Computed values

Formula	Case	Method	Remark	Result
adsorbed NH2 on Mo(110) with preadsorbed NH at 7.1 per nm²	supercell area of 1.12 nm²	rev-vdW-DF2	the layer has a lower arrangement that the search missed; the search may have missed a lower arrangement of the layer	shortest bond from adsorbate N to surface Mo 2.16 Å; longest N-H bond length within the adsorbate 1.03 Å
adsorption structure of NH3 on bare, non-hydroxylated β-Mo2N(001)	not dissociated, surface concentration 0.69E14 cm-2	r2SCAN+rVV10	the surface is metastable, as it has a lower form	shortest bond from adsorbate N to surface Mo 2.27 Å; largest change in N-H bond length on adsorption 0.003 Å